DFT results

Compound, Space group, Functional, Formation enthalpy [eV atom⁻¹], measured
HfNiCuAl, F-43m, r2SCAN meta-GGA, -0.51, -
Pt₂GeBi₃, Pm, r2SCAN+rVV10, -0.25, -
Sr₂Mg₄InGe₃, P4̄m2, r2SCAN meta-GGA, -0.47, -
TaFeNiAl, F4̄3m, r2SCAN meta-GGA, -0.37, -
Sr2IrPt3Ga4, P-4m2, r2SCAN meta-GGA, -0.88, -
LaRhAl₁₁, C2/m, r2SCAN meta-GGA, -0.34, -
Ag₂Hg₇P₈Br₆, C2/m, r2SCAN meta-GGA, -0.32, -
SrSc₂Te₄, Cmcm, r2SCAN+rVV10, -1.59, -
TiVMoCo, P4mm, r2SCAN meta-GGA, -0.15, -
Ca₈Ni₂Zn, Cm, r2SCAN meta-GGA, 0.01, -
ThCu2Sn2, P4/nmm, r2SCAN meta-GGA, -0.37, -
Na₂Ni₂TeO₆, C2/m, r2SCAN+U, -1.55, -
Ba₂Pd, Pnma, r2SCAN meta-GGA, -0.37, -
Ca₃LaIr₂, C2/m, r2SCAN meta-GGA, -0.45, -
Pb₂Sb₂S₅, Pnma, r2SCAN+rVV10, -0.48, -
SrLa₅Al₃, P6₃/mcm, r2SCAN meta-GGA, -0.26, -
Tl₂ErYS₄, P2/m, r2SCAN+rVV10, -1.74, -
Pd₇InSb₂, I4/mmm, r2SCAN meta-GGA, -0.46, -
NaCaPuBr₆, P3̄1c, r2SCAN+rVV10, -2.01, -
Sc₆ZnAl₅, Cmmm, r2SCAN meta-GGA, -0.47, -
Ta₄WSe₁₀, Cm, r2SCAN+rVV10, -0.87, -
Sr3In4Bi4, Immm, r2SCAN+rVV10, -0.55, -
Ca₂PaPuO₈, Cmmm, r2SCAN meta-GGA, -3.17, -
LaYMgZn, F4̄3m, r2SCAN meta-GGA, -0.18, -
NbBr₅, P1̄, r2SCAN+rVV10, -1.01, NbBr5 (monoclinic): formation enthalpy = -556 kJ/mol (298 K)
LaPdAgAl2, P4/nmm, r2SCAN meta-GGA, -0.62, -
K₄U₃TiO₁₂, I4/mmm, r2SCAN+U, -3.03, -
C₈H₁₆CuIN₂, C222₁, r2SCAN+rVV10, -0.15, -
Ca₁₆PdAl₁₂, Cm, r2SCAN meta-GGA, -0.21, -
Fe₇RhN₂, Fm3̄m, r2SCAN meta-GGA, -0.10, -
SrLaCoRuO₆, Pc, r2SCAN+U, -2.41, -
NaLiTcF₆, P3̄1c, r2SCAN meta-GGA, -2.81, -